| Formula | Symmetry | System | Method | Remark | Result |
|---|---|---|---|---|---|
| SrIr2B2 | Fddd | p-type conduction | r2SCAN+SOC | The undoped crystal's own electrons and holes change the coefficient by 10 μV/K or more up to 10²¹ per cm³ at 300 K, up to 10²¹ at 600 K and up to 10²¹ at 900 K, and the second set's often at heavier doping and lower temperature too. Those values hang on the overlap, and on giving electrons and holes the same relaxation time. r2SCAN can close a real gap. HSE06 gives these bands no gap | thermopower at 900 K for a doping level of 1e+18 cm⁻³ 33 μV K⁻¹; thermopower at 900 K for a doping level of 1e+19 cm⁻³ 33 μV K⁻¹; thermopower at 900 K for a doping level of 1e+20 cm⁻³ 35 μV K⁻¹; thermopower at 900 K for a doping level of 1e+21 cm⁻³ 40 μV K⁻¹ |
| Sr3As4 | Fdd2 | conduction electrons | r2SCAN+SOC | The undoped crystal's own electrons and holes change the coefficient by 10 μV/K or more up to 10¹⁹ per cm³ at 900 K, and the second set's often at heavier doping and lower temperature too. Those values hang on the gap, and on giving electrons and holes the same relaxation time. r2SCAN usually makes a gap too narrow. HSE06 gives these bands a gap of 1.12 eV | thermopower at 900 K for a doping level of 1e+18 cm⁻³ -410 μV K⁻¹; thermopower at 900 K for a doping level of 1e+19 cm⁻³ -457 μV K⁻¹; thermopower at 900 K for a doping level of 1e+20 cm⁻³ -276 μV K⁻¹; thermopower at 900 K for a doping level of 1e+21 cm⁻³ -107 μV K⁻¹ |
| BaBi2O6 | P-31m | conduction electrons | r2SCAN+SOC | - | thermopower at 900 K for a doping level of 1e+18 cm⁻³ -549 μV K⁻¹; thermopower at 900 K for a doping level of 1e+19 cm⁻³ -353 μV K⁻¹; thermopower at 900 K for a doping level of 1e+20 cm⁻³ -170 μV K⁻¹ |
| BaCa2Y6O12 | P-6 | electrons | HSE06+SOC | - | thermopower at 900 K for a doping level of 1e+18 cm⁻³ -646 μV K⁻¹; thermopower at 900 K for a doping level of 1e+19 cm⁻³ -448 μV K⁻¹; thermopower at 900 K for a doping level of 1e+20 cm⁻³ -248 μV K⁻¹; thermopower at 900 K for a doping level of 1e+21 cm⁻³ -39 μV K⁻¹ |
| ordered In2Se0.5S2.5 | Pmmn | conduction electrons | r2SCAN+SOC | The undoped crystal's own electrons and holes change the coefficient by 10 μV/K or more up to 10¹⁸ per cm³ at 900 K, and the second set's often at heavier doping and lower temperature too. Those values hang on the gap, and on giving electrons and holes the same relaxation time. r2SCAN usually makes a gap too narrow. HSE06 gives these bands a gap of 1.27 eV | thermopower at 900 K for a doping level of 1e+18 cm⁻³ -377 μV K⁻¹; thermopower at 900 K for a doping level of 1e+19 cm⁻³ -210 μV K⁻¹; thermopower at 900 K for a doping level of 1e+20 cm⁻³ -78 μV K⁻¹ |
| nevskite (BiSe) | P-3m1 | holes | r2SCAN+SOC | The undoped crystal's own electrons and holes change the coefficient by 10 μV/K or more up to 10²⁰ per cm³ at 300 K, up to 10²⁰ at 600 K and up to 10²¹ at 900 K, and the second set's often at heavier doping and lower temperature too. Those values, of which some even have their sign reversed, hang on the overlap, and on giving electrons and holes the same relaxation time. r2SCAN can close a real gap. HSE06 gives these bands no gap | thermopower at 900 K for a doping level of 1e+18 cm⁻³ -54 μV K⁻¹; thermopower at 900 K for a doping level of 1e+19 cm⁻³ -52 μV K⁻¹; thermopower at 900 K for a doping level of 1e+20 cm⁻³ -31 μV K⁻¹; thermopower at 900 K for a doping level of 1e+21 cm⁻³ 31 μV K⁻¹ |
| CuZn2AlTe4 | I-42m | conduction electrons | r2SCAN+SOC | - | thermopower at 900 K for a doping level of 1e+18 cm⁻³ -576 μV K⁻¹; thermopower at 900 K for a doping level of 1e+19 cm⁻³ -386 μV K⁻¹; thermopower at 900 K for a doping level of 1e+20 cm⁻³ -230 μV K⁻¹; thermopower at 900 K for a doping level of 1e+21 cm⁻³ -125 μV K⁻¹ |
| Ag2ZnSnS4 | I-4 | holes | HSE06+SOC | - | thermopower at 900 K for a doping level of 1e+18 cm⁻³ 726 μV K⁻¹; thermopower at 900 K for a doping level of 1e+19 cm⁻³ 528 μV K⁻¹; thermopower at 900 K for a doping level of 1e+20 cm⁻³ 335 μV K⁻¹; thermopower at 900 K for a doping level of 1e+21 cm⁻³ 162 μV K⁻¹ |
| Sr5Si2N6 | C2/c | p-type conduction | r2SCAN+SOC | - | thermopower at 900 K for a doping level of 1e+18 cm⁻³ 710 μV K⁻¹; thermopower at 900 K for a doping level of 1e+19 cm⁻³ 512 μV K⁻¹; thermopower at 900 K for a doping level of 1e+20 cm⁻³ 315 μV K⁻¹; thermopower at 900 K for a doping level of 1e+21 cm⁻³ 132 μV K⁻¹ |
| ordered MgTe0.8S0.2 | I-4m2 | conduction electrons | HSE06+SOC | - | thermopower at 900 K for a doping level of 1e+18 cm⁻³ -466 μV K⁻¹; thermopower at 900 K for a doping level of 1e+19 cm⁻³ -272 μV K⁻¹; thermopower at 900 K for a doping level of 1e+20 cm⁻³ -116 μV K⁻¹ |
| La2Si3O9 | P63/m | p-type conduction | r2SCAN+SOC | - | thermopower at 900 K for a doping level of 1e+18 cm⁻³ 792 μV K⁻¹; thermopower at 900 K for a doping level of 1e+19 cm⁻³ 593 μV K⁻¹; thermopower at 900 K for a doping level of 1e+20 cm⁻³ 395 μV K⁻¹; thermopower at 900 K for a doping level of 1e+21 cm⁻³ 195 μV K⁻¹ |
| Cu2ScGaO4 | P-3m1 | conduction electrons | HSE06+SOC | - | thermopower at 900 K for a doping level of 1e+18 cm⁻³ -548 μV K⁻¹; thermopower at 900 K for a doping level of 1e+19 cm⁻³ -351 μV K⁻¹; thermopower at 900 K for a doping level of 1e+20 cm⁻³ -166 μV K⁻¹ |
| ordered In0.5Ga0.5Sb | I-42d | conduction electrons | r2SCAN+SOC | The undoped crystal's own electrons and holes change the coefficient by 10 μV/K or more up to 10¹⁸ per cm³ at 600 K and up to 10¹⁹ at 900 K, and the second set's often at heavier doping and lower temperature too. Those values hang on the gap, and on giving electrons and holes the same relaxation time. r2SCAN usually makes a gap too narrow. HSE06 gives these bands a gap of 0.39 eV | thermopower at 900 K for a doping level of 1e+18 cm⁻³ -146 μV K⁻¹; thermopower at 900 K for a doping level of 1e+19 cm⁻³ -213 μV K⁻¹; thermopower at 900 K for a doping level of 1e+20 cm⁻³ -170 μV K⁻¹ |
| ScNbS4 | C2/m | p-type conduction | HSE06+SOC | - | thermopower at 900 K for a doping level of 1e+18 cm⁻³ -28 μV K⁻¹; thermopower at 900 K for a doping level of 1e+19 cm⁻³ 53 μV K⁻¹; thermopower at 900 K for a doping level of 1e+20 cm⁻³ 257 μV K⁻¹; thermopower at 900 K for a doping level of 1e+21 cm⁻³ 122 μV K⁻¹ |
| Tl3TaS4 | I-43m | conduction electrons | HSE06+SOC | - | thermopower at 900 K for a doping level of 1e+18 cm⁻³ -665 μV K⁻¹; thermopower at 900 K for a doping level of 1e+19 cm⁻³ -467 μV K⁻¹; thermopower at 900 K for a doping level of 1e+20 cm⁻³ -277 μV K⁻¹; thermopower at 900 K for a doping level of 1e+21 cm⁻³ -129 μV K⁻¹ |
| B1 calcium sulfide | - | p-type conduction | r2SCAN+SOC | - | thermopower at 900 K for a doping level of 1e+18 cm⁻³ 709 μV K⁻¹; thermopower at 900 K for a doping level of 1e+19 cm⁻³ 511 μV K⁻¹; thermopower at 900 K for a doping level of 1e+20 cm⁻³ 317 μV K⁻¹; thermopower at 900 K for a doping level of 1e+21 cm⁻³ 147 μV K⁻¹ |
| HfTi2Ni4Sb4 | I-42m | p-type conduction | r2SCAN+SOC | The undoped crystal's own electrons and holes change the coefficient by 10 μV/K or more up to 10¹⁸ per cm³ at 600 K and up to 10¹⁹ at 900 K, and the second set's often at heavier doping and lower temperature too. Those values, of which some even have their sign reversed, hang on the gap, and on giving electrons and holes the same relaxation time. HSE06 gives these bands a gap of 0.88 eV | thermopower at 900 K for a doping level of 1e+18 cm⁻³ -63 μV K⁻¹; thermopower at 900 K for a doping level of 1e+19 cm⁻³ 277 μV K⁻¹; thermopower at 900 K for a doping level of 1e+20 cm⁻³ 416 μV K⁻¹; thermopower at 900 K for a doping level of 1e+21 cm⁻³ 227 μV K⁻¹ |
| Ba3Ge6O9N4 | P3 | holes | HSE06+SOC | The holes are so heavy that they may hop rather than move in bands, which the calculation assumes | thermopower at 900 K for a doping level of 1e+18 cm⁻³ 806 μV K⁻¹; thermopower at 900 K for a doping level of 1e+19 cm⁻³ 607 μV K⁻¹; thermopower at 900 K for a doping level of 1e+20 cm⁻³ 409 μV K⁻¹; thermopower at 900 K for a doping level of 1e+21 cm⁻³ 205 μV K⁻¹ |
| Na3BeAlSi2O8 | P21212 | conduction electrons | HSE06+SOC | - | thermopower at 900 K for a doping level of 1e+18 cm⁻³ -546 μV K⁻¹; thermopower at 900 K for a doping level of 1e+19 cm⁻³ -349 μV K⁻¹; thermopower at 900 K for a doping level of 1e+20 cm⁻³ -165 μV K⁻¹ |
| Hf2N2Se | P63/mmc | holes | r2SCAN+SOC | The undoped crystal's own electrons and holes change the coefficient by 10 μV/K or more up to 10¹⁸ per cm³ at 900 K, and the second set's often at heavier doping and lower temperature too. Those values hang on the gap, and on giving electrons and holes the same relaxation time. r2SCAN usually makes a gap too narrow. HSE06 gives these bands a gap of 1.42 eV | thermopower at 900 K for a doping level of 1e+18 cm⁻³ 508 μV K⁻¹; thermopower at 900 K for a doping level of 1e+19 cm⁻³ 417 μV K⁻¹; thermopower at 900 K for a doping level of 1e+20 cm⁻³ 234 μV K⁻¹; thermopower at 900 K for a doping level of 1e+21 cm⁻³ 98 μV K⁻¹ |
| SrLa2WO7 | P21/c | p-type conduction | r2SCAN+SOC | The holes are so heavy that they may hop rather than move in bands, which the calculation assumes | thermopower at 900 K for a doping level of 1e+18 cm⁻³ 815 μV K⁻¹; thermopower at 900 K for a doping level of 1e+19 cm⁻³ 617 μV K⁻¹; thermopower at 900 K for a doping level of 1e+20 cm⁻³ 418 μV K⁻¹; thermopower at 900 K for a doping level of 1e+21 cm⁻³ 220 μV K⁻¹ |
| MgSiAsP | Cc | electrons | HSE06+SOC | - | thermopower at 900 K for a doping level of 1e+18 cm⁻³ -519 μV K⁻¹; thermopower at 900 K for a doping level of 1e+19 cm⁻³ -324 μV K⁻¹; thermopower at 900 K for a doping level of 1e+20 cm⁻³ -164 μV K⁻¹ |
| BaZr2F10 | C2/c | p-type conduction | r2SCAN+SOC | The holes are so heavy that they may hop rather than move in bands, which the calculation assumes | thermopower at 900 K for a doping level of 1e+18 cm⁻³ 892 μV K⁻¹; thermopower at 900 K for a doping level of 1e+19 cm⁻³ 693 μV K⁻¹; thermopower at 900 K for a doping level of 1e+20 cm⁻³ 495 μV K⁻¹; thermopower at 900 K for a doping level of 1e+21 cm⁻³ 298 μV K⁻¹ |
| WMo2Te2Se4 | P3m1 | electrons | r2SCAN+SOC | The undoped crystal's own electrons and holes change the coefficient by 10 μV/K or more up to 10¹⁸ per cm³ at 600 K and up to 10¹⁹ at 900 K, and the second set's often at heavier doping and lower temperature too. Those values hang on the gap, and on giving electrons and holes the same relaxation time. r2SCAN usually makes a gap too narrow. HSE06 gives these bands a gap of 0.69 eV | thermopower at 900 K for a doping level of 1e+18 cm⁻³ -164 μV K⁻¹; thermopower at 900 K for a doping level of 1e+19 cm⁻³ -284 μV K⁻¹; thermopower at 900 K for a doping level of 1e+20 cm⁻³ -250 μV K⁻¹; thermopower at 900 K for a doping level of 1e+21 cm⁻³ -116 μV K⁻¹ |
| Pd3Ga7 | Im-3m | p-type conduction | r2SCAN+SOC | The undoped crystal's own electrons and holes change the coefficient by 10 μV/K or more up to 10²¹ per cm³ at 300 K, up to 10²¹ at 600 K and up to 10²¹ at 900 K, and the second set's often at heavier doping and lower temperature too. Those values hang on the overlap, and on giving electrons and holes the same relaxation time. HSE06 gives these bands no gap | thermopower at 900 K for a doping level of 1e+18 cm⁻³ 5 μV K⁻¹; thermopower at 900 K for a doping level of 1e+19 cm⁻³ 5 μV K⁻¹; thermopower at 900 K for a doping level of 1e+20 cm⁻³ 5 μV K⁻¹; thermopower at 900 K for a doping level of 1e+21 cm⁻³ 3 μV K⁻¹ |
| SrAg2GeSe4 | I222 | p-type conduction | HSE06+SOC | - | thermopower at 900 K for a doping level of 1e+18 cm⁻³ 402 μV K⁻¹; thermopower at 900 K for a doping level of 1e+19 cm⁻³ 312 μV K⁻¹; thermopower at 900 K for a doping level of 1e+20 cm⁻³ 137 μV K⁻¹ |
| Rb2B12H12 | Fm-3 | electrons | r2SCAN+SOC | - | thermopower at 900 K for a doping level of 1e+18 cm⁻³ -562 μV K⁻¹; thermopower at 900 K for a doping level of 1e+19 cm⁻³ -365 μV K⁻¹; thermopower at 900 K for a doping level of 1e+20 cm⁻³ -178 μV K⁻¹ |
| Sr2ScTaS6 | P21/c | electrons | r2SCAN+SOC | The undoped crystal's own electrons and holes change the coefficient by 10 μV/K or more up to 10¹⁸ per cm³ at 900 K, and the second set's often at heavier doping and lower temperature too. Those values hang on the gap, and on giving electrons and holes the same relaxation time. r2SCAN usually makes a gap too narrow. HSE06 gives these bands a gap of 1.62 eV | thermopower at 900 K for a doping level of 1e+18 cm⁻³ -689 μV K⁻¹; thermopower at 900 K for a doping level of 1e+19 cm⁻³ -504 μV K⁻¹; thermopower at 900 K for a doping level of 1e+20 cm⁻³ -308 μV K⁻¹; thermopower at 900 K for a doping level of 1e+21 cm⁻³ -122 μV K⁻¹ |
| Hf2ZrPd4Sb4 | I-42m | p-type conduction | HSE06+SOC | - | thermopower at 900 K for a doping level of 1e+18 cm⁻³ 462 μV K⁻¹; thermopower at 900 K for a doping level of 1e+19 cm⁻³ 519 μV K⁻¹; thermopower at 900 K for a doping level of 1e+20 cm⁻³ 327 μV K⁻¹; thermopower at 900 K for a doping level of 1e+21 cm⁻³ 142 μV K⁻¹ |
| CsCuS4 | P212121 | conduction electrons | r2SCAN+SOC | - | thermopower at 900 K for a doping level of 1e+18 cm⁻³ -802 μV K⁻¹; thermopower at 900 K for a doping level of 1e+19 cm⁻³ -603 μV K⁻¹; thermopower at 900 K for a doping level of 1e+20 cm⁻³ -404 μV K⁻¹; thermopower at 900 K for a doping level of 1e+21 cm⁻³ -202 μV K⁻¹ |
| NaLi2PO4 | Pnma | conduction electrons | HSE06+SOC | - | thermopower at 900 K for a doping level of 1e+18 cm⁻³ -565 μV K⁻¹; thermopower at 900 K for a doping level of 1e+19 cm⁻³ -368 μV K⁻¹; thermopower at 900 K for a doping level of 1e+20 cm⁻³ -181 μV K⁻¹ |
| Cs2CdFe(CN)6 | Fm-3m | electrons | r2SCAN+SOC | - | thermopower at 900 K for a doping level of 1e+18 cm⁻³ -847 μV K⁻¹; thermopower at 900 K for a doping level of 1e+19 cm⁻³ -649 μV K⁻¹; thermopower at 900 K for a doping level of 1e+20 cm⁻³ -451 μV K⁻¹; thermopower at 900 K for a doping level of 1e+21 cm⁻³ -255 μV K⁻¹ |